Simulation summary

compound, symmetry, functional, net magnetization [μ_B/atom]
tetragonal Ir10Pt2Au16Be10Cd2Al5, No. 87, r²SCAN, 0.00